Formula  Space group  System  Method  Remark  Result
LiTiF5  C2/c, monoclinic  Ta dopant on a Ti site  hybrid DFT (HSE06)  further charges may be stable  transition level above valence band (+1/0) 5.67 eV; transition level below conduction band (+1/0) 0.70 eV
MgCdTe2  I-42d  Cd vacancy  r2SCAN+rVV10 with HSE06 band edges  -  transition level above valence band (-1/-2) 1.23 eV; transition level below conduction band (-1/-2) 1.23 eV